Computed values

| Formula | Symmetry | System | Theory | Remark | log10 of the equilibrium concentration of dissolved P in atoms per host atom at 100 °C | log10 of the equilibrium concentration of dissolved P in atoms per host atom at 400 °C | log10 of the equilibrium concentration of dissolved P in atoms per host atom at 800 °C |
|---|---|---|---|---|---|---|---|
| VSi2 | No. 180 | P_i defect, P_P2 = 1 bar, solid solution only, compounds not considered | r²SCAN | not checked against measurements | -47.5 | -28.8 | -20.1 |